First-principles data

| Formula | Space group | Case | Functional | Remark | Result |
|---|---|---|---|---|---|
| hexagonal BaPtBi | P63/mmc | - | DFT-PBEsol | - | calculated band gap 0.00 eV |
| Zr2RuZn | P4/mmm | - | HISS | - | calculated band gap 0.00 eV |
| layered perovskite Sr2RuO4 | - | P-on-O substitution (P_O) (next to 1 Ru), 1/20 substitution | DFT-PBEsol | - | substitution energy E_sub 5.22 eV |
| tetragonal Ir2CoPt | P4mm | (110) surface, 5.7-Å-thick slab | DFT-PBEsol | doubtful | net spin moment 0.35 μB per atom |
| La2Rh2Zn | C2/c | (001) surface, 7.7 Å film | optB88-vdW | - | work function Φ 3.16 eV |
| hexagonal SrTa4O11 | P6322 | Pd-on-Ta substitution (Pd_Ta) (site 1 of 2), 1/8 substitution | DFT-r2SCAN | - | substitution energy E_sub 11.66 eV |
| MgCdHgTe3 | Cm | - | MACE-MPA-0 (machine-learned potential) | - | G_VRH 12.96 GPa; isotropic Young's modulus in the Voigt–Reuss–Hill (VRH) scheme 34.51 GPa; Voigt-Reuss-Hill Poisson ratio ν_VRH 0.331; longitudinal sound velocity v_l (polycrystalline) 3.053 km/s; speed of sound (shear waves, polycrystal) 1.534 km/s; Debye temperature from elastic constants 154.9 K |
| Y6RuSb2 | P-62m | - | WC | - | DOS near E_F (about ±0.2 eV) 1.066 states/eV per atom |
| orthorhombic Ca6Pd5Ag | Cmmm | (010) surface, 14.9-Å-thick slab | DFT-HSE06 | doubtful | DOS near E_F (about ±0.2 eV) 0.299 states/eV per atom |
| SnSi4C2Ge3 | Imm2 | (100) surface, 7.0 Å film | DFT-PBEsol | - | surface formation energy 0.96 J/m^2 |
| Bi2SSe2 | R3m | sheet, 1 layer | DFT (LDA) | - | CBM effective mass 0.11 mₑ |
| orthorhombic Ba6Mg5Ag | Cmmm | (010) surface, 9.0-Å-thick slab | PET-OMAD-S (machine-learned potential) | - | surface formation energy 0.35 J/m^2 |
| Pd13Al9 | P-3m1 | Pt substituting for Pd (site 1 of 4), 1 in 26 | r2SCAN+rVV10 | - | DOS near E_F (about ±0.4 eV) 0.294 states/eV per atom |
| orthorhombic ScZr2P | Cmcm | - | DFT-r2SCAN | - | DOS near E_F (about ±0.4 eV) 0.832 states/eV per atom |
| monoclinic RuRh4 | C2/m | neutral O in an interstitial position (O_i), 30-atom cell, Rh-rich growth conditions | r2SCAN+rVV10 | - | ΔE_f 1.04 eV |
| cubic MgPtCuIn | F-43m | - | DFT-PBEsol | - | B_0 123 GPa |